Simulation summary

r2SCAN predicts that a vacancy of O in rutile SnO2 (P42/mnm) (charge 0, atom: O with 3 Sn at 2.07 to 2.08 Å, 2.9 Å from the defect) (remark: the vacancy's electrons may be shared out unevenly) has an O Bader charge q (ground state) of -1.28 e and a defect-induced change in the Bader charge on oxygen of 0.01 e.
r2SCAN predicts that O in an interstitial position in orthorhombic rhodium silicide RhSi (Pnma) (another low-energy site, O with 1 Si and 3 Rh neighbors, 1.20 Å from the nearest ideal Si lattice position) has a QTAIM atomic charge q(O) of -1.32 e and a volume of the O atom's Bader basin of 9.5 Å3.
r2SCAN on r2SCAN+rVV10 geometries gives an O atom (bonded to 3 W of the surface; one of 4 alike) of reacted RuO4 (split into Ru (on W) and 4 × O (on W)) on adsorbate-free W (110) facet (adsorption density 0.88 nm⁻²) (remark: other products may be lower) a ground-state q_Bader(O) of -1.15 e, a QTAIM charge of O in the presence of the core hole, including the hole's charge of -0.78 e, a number of electrons gained by the adsorbate on core-hole formation from Bader analysis, which overestimates the charge transfer of 0.67 and a highest minus lowest initial-state O 1s core-level shift (CLS) among like atoms of 0.06 eV.
r2SCAN predicts that La at the Al position in sapphire (Al₂O₃) (charge 0, atom: O with 4 Al at 1.88 to 2.09 Å and 1 La at 2.85 Å, 2.9 Å from the defect) has an O Bader charge q (ground state) of -1.67 e and a defect-induced change in the Bader charge on oxygen of 0.00 e.
r2SCAN on r2SCAN+rVV10 geometries gives a surface O atom (bonded to 2 Si, and to Ti of the adsorbate; 0.8 Å below the adsorbate-free surface's top heavy atom) beside intact adsorbed Ti(OMe)4 on amorphous SiO2 with 4.1 OH per nm² (coverage 0.69 per nm²) (remark: one small patch, and a learned potential made the glass; the surface is metastable, as it has a lower form) a ground-state q_Bader(O) of -1.54 e and a QTAIM charge of O in the presence of the core hole, including the hole's charge of -0.90 e.
r2SCAN on r2SCAN+rVV10 geometries gives an O atom (in Cl2MoO2; bonded to Mo, and to Al and 2 Ru of the surface) of reacted MoO2Cl2 (split into Cl2MoO (on Al and Ru) and O (on Al and Ru)) on bare RuAl(110) (coverage 1.00 per nm²) (remark: other products may be lower) a ground-state q_Bader(O) of -1.24 e, a QTAIM charge of O in the presence of the core hole, including the hole's charge of -0.83 e and a number of electrons gained by the adsorbate on core-hole formation from Bader analysis, which overestimates the charge transfer of 0.68.
r2SCAN on r2SCAN+rVV10 geometries gives an O atom (bonded to C, and to Ti of the surface) of intact adsorbed MeCHO on pristine TiN (100) facet (adsorption density 0.86 nm⁻²) a ground-state q_Bader(O) of -1.09 e, a QTAIM charge of O in the presence of the core hole, including the hole's charge of -0.71 e and a number of electrons gained by the adsorbate on core-hole formation from Bader analysis, which overestimates the charge transfer of 0.61.
r2SCAN gives Si on Hf's site next to a vacancy of O in HfZrO4 (Pc) (polar orthorhombic phase, Hf and Zr in alternate (001) planes, charge -2, on the O site with 2 Hf at 2.04 to 2.13 Å and 1 Zr at 2.17 Å) a QTAIM charge of a single O atom 1.9 Å away from the defect centre of -1.51 e, a QTAIM charge of a single O atom 2.1 Å away from the defect centre of -1.50 e, an O Bader charge (mean of 2 atoms, 2.8 Å from defect centre) of -1.27 e, a QTAIM charge of a single Hf atom 2.8 Å away from the defect centre of 2.47 e, a QTAIM charge of a single O atom 2.9 Å away from the defect centre of -1.32 e and a QTAIM charge of a single Zr atom 3.0 Å away from the defect centre of 2.57 e.
r2SCAN predicts that O on N's site next to Zn on Ga's site in wurtzite GaN (P63mc) (charge 0, atom: O with 3 Ga at 1.96 to 1.98 Å and 1 Zn at 2.19 Å, part of the defect) has an O Bader charge q (ground state) of -1.32 e.
r2SCAN gives the O-vacancy pair (O_N–V_B) in h-BN (P6₃/mmc) (at the measured lattice, charge -2, atom: O with 2 B at 1.37 Å, part of the defect) an O Bader charge q (ground state) of -1.59 e.
r2SCAN on r2SCAN+rVV10 geometries gives an O atom (bonded to C, and to Hf of the surface) of intact adsorbed acetic acid on OH-terminated m-HfO₂(1̄11) (terminal OH: 2.3 nm⁻², bridging OH: 2.3 nm⁻²) (adsorption density 0.76 nm⁻²) (remark: at best metastable, as a reacted form is lower) a ground-state q_Bader(O) of -1.27 e, a QTAIM charge of O in the presence of the core hole, including the hole's charge of -0.73 e and a number of electrons gained by the adsorbate on core-hole formation from Bader analysis, which overestimates the charge transfer of 0.16.
r2SCAN gives the Mg-Sn pair (Mg_Zn–Sn_Zn) in zinc oxide ZnO (charge state +2) a QTAIM charge of a single O atom 1.2 Å away from the defect centre of -1.32 e, a QTAIM charge of a single O atom 2.0 Å away from the defect centre of -1.36 e, an O Bader charge (mean of 2 atoms, 2.6 Å from defect centre) of -1.26 e, a Zn Bader charge (mean of 4 atoms, 2.9 Å from defect centre) of 1.27 e, an O Bader charge (mean of 2 atoms, 3.1 Å from defect centre) of -1.36 e and a QTAIM charge of a single O atom 3.4 Å away from the defect centre of -1.26 e.